## dried a-SiO2 slab with a free OH coverage of 1.4 nm⁻² and strained Si exposed at the surface, O atom (bonded to C, and to Si of the surface) of intact adsorbed benzaldehyde, surface concentration Γ = 0.69 nm⁻²
r2SCAN+rVV10 results
remark: one small patch, and a learned potential made the glass; the surface is metastable, as it has a lower form; at best metastable, as a reacted form is lower
bond length O-C: 1.26 Å
bond length O-Si (to the surface): 1.83 Å
height above the adsorbate-free surface's top heavy atom: 0.0 Å

## (110) surface of molybdenum with a 2×1 superstructure of oxygen in threefold hollows at half-monolayer coverage, O atom (bonded to C, and to 2 Mo of the surface) of intact adsorbed CF3COOH, surface concentration Γ = 0.89 nm⁻²
r2SCAN+rVV10 results
remark: at best metastable, as a reacted form is lower
bond length O-C: 1.25 Å
shortest bond length O-Mo (to the surface): 2.26 Å
longest bond length O-Mo (to the surface): 2.28 Å
height above the adsorbate-free surface's top heavy atom: 0.7 Å

## surface-hydroxylated m-HfO2(-111) (2.3 OH_t and 2.3 OH_br per nm²), O atom (in C8H8O2Ru; bonded to C, and to Hf of the surface) of the adsorbed product of the step Ru(chd)(CO)3 → Ru(chd)(CO)2* + CO (chd = 1,3-cyclohexadiene), surface concentration Γ = 0.76 nm⁻²
r2SCAN+rVV10 results
remark: the product may have lower forms
bond length O-C: 1.18 Å
bond length O-Hf (to the surface): 2.41 Å
height above the adsorbate-free surface's top heavy atom: 0.8 Å

## uncovered (0001) face of ruthenium, O atom (bonded to C, and to Ru of the surface; accepting an H bond from O) of intact adsorbed hexafluoroacetylacetone (enol), surface concentration Γ = 0.99 nm⁻²
r2SCAN+rVV10 results
bond length O-C: 1.39 Å
bond length O-Ru (to the surface): 2.05 Å
hydrogen-bond length from H to its acceptor (accepted from O): 1.60 Å
height above the adsorbate-free surface's top heavy atom: 2.0 Å

## Si(100)-(2×1), with one H on each dimer atom, O atom (in C5H3F6O2; bonded to C, and to Si of the surface; accepting an H bond from O) of reacted hexafluoroacetylacetone (enol) (turned into C5H3F6O2 (with H from the slab, on Si)), coverage 0.85 per nm²
r2SCAN+rVV10 results
remark: other products may be lower
bond length O-C: 1.42 Å
bond length O-Si (to the surface): 1.68 Å
hydrogen-bond length from H to its acceptor (accepted from O): 1.82 Å
height above the adsorbate-free surface's top heavy atom: 1.6 Å

## β-Si3N4(0001) with 6.0 NH2 and 6.0 NH per nm², O atom (bonded to C; accepting an H bond from N, accepting an H bond from O) of intact adsorbed hexafluoroacetylacetone (enol), coverage 0.67 per nm²
r2SCAN+rVV10 results
remark: at best metastable, as a reacted form is lower
bond length O-C: 1.28 Å
hydrogen-bond length from H to its acceptor (accepted from N): 1.91 Å
hydrogen-bond length from H to its acceptor (accepted from O): 1.47 Å
height above the adsorbate-free surface's top heavy atom: 2.6 Å

## bare amorphous InGaZnO4 substrate, O atom (bonded to C, and to Zn of the surface) of intact adsorbed dicobalt hexacarbonyl tert-butylacetylene, surface concentration Γ = 0.86 nm⁻²
r2SCAN+rVV10 results
remark: one small patch, and a learned potential made the glass
bond length O-C: 1.16 Å
bond length O-Zn (to the surface): 2.25 Å
height above the adsorbate-free surface's top heavy atom: 0.4 Å